| crystal | space group | case | theory | result |
|---|---|---|---|---|
| diamond-cubic Ge | Fd-3m | - | r2SCAN | formation energy 0.0 eV per atom |
| Au<sub>3</sub>Cu | No. 221 | - | r2SCAN | bulk modulus 155 GPa |
| neodymium zirconate (Nd<sub>2</sub>Zr<sub>2</sub>O<sub>7</sub>) | No. 227 | - | r2SCAN, of the electrons alone, at long wavelengths | birefringence 0.000; refractive index 2.108 |
| Zr4CuO2 | Cmcm | - | r2SCAN | shear modulus 82 GPa; Young's modulus 211 GPa |
| InNi<sub>3</sub>Sn<sub>2</sub> (0001) surface | No. 191 | ISPIN = 1 | r2SCAN | work function 4.7 eV |
| B<sub>2</sub>O<sub>6</sub>SrTi | No. 148 | - | r2SCAN | lattice thermal conductivity along a at 300 K by the Boltzmann equation in r2SCAN 6.53 W/(m K); lattice thermal conductivity along b at 300 K by the Boltzmann equation in r2SCAN 6.53 W/(m K); lattice thermal conductivity along c at 300 K by the Boltzmann equation in r2SCAN 3.36 W/(m K); free path beyond which half of the heat is carried at 300 K by the Boltzmann equation in r2SCAN 18.9 nm; mean lattice thermal conductivity with one isotope of each element at 300 K by the Boltzmann equation in r2SCAN 5.53 W/(m K); share of the heat-carrying phonons' scattering that is by four-phonon collisions at 300 K by the Boltzmann equation in r2SCAN 8.2 % |
| NaO<sub>7</sub>V<sub>3</sub> | No. 59 | gap: HSE06, wavelength: 193, period: 100, width: 30, height: 150 | Meep, on r2SCAN+U with the gap of HSE06 | wire-grid extinction ratio at 193 nm 26.4 dB; wire-grid transmittance at 193 nm 25 % |
| λ-lanthanum borate | - | - | HSE06 | calculated least direct gap 6.72 eV; calculated band gap with spin-orbit coupling 6.68 eV |
| LaHg2 | P6/mmm | - | r2SCAN | largest atomic moment 0.12 μB; magnetisation 0.03 T; size of the spin polarisation at Fermi level 24 %; lead of parallel spins over the best other order 8 meV per magnetic atom |
| Cu<sub>2</sub>S<sub>2</sub>SiTe<sub>2</sub>Zn | No. 42 | temperature: 300 | Boltzmann equation in the hybrid HSE06 | mean lattice thermal conductivity at 300 K by the Boltzmann equation in HSE06 4.21 W/(m K); lattice thermal conductivity in its worst direction at 300 K by the Boltzmann equation in HSE06 3.67 W/(m K); ratio of the best direction's lattice thermal conductivity to the worst's at 300 K by the Boltzmann equation in HSE06 1.32; mean width of the phonons, as a share of their frequency, at 300 K by the Boltzmann equation in HSE06 3.08 %; share of the lattice thermal conductivity that is tunnelling between modes at 300 K by the Boltzmann equation in HSE06 2.43 % |
| AsPSiZn | No. 24 | - | G₀W₀@r2SCAN (with r2SCAN's spin-orbit coupling added) | calculated least direct gap by G0W0 with spin-orbit coupling 1.98 eV; calculated excess of the least direct gap over the band gap by G0W0 with spin-orbit coupling 0.06 eV |
| Ti5Te4 | I4/m | - | r2SCAN+rVV10 | share of sunlight that a flat surface absorbs 54 %; plasmonic quality −ε1/ε2 at 800 nm 0.00; reflectance at 800 nm 51 % |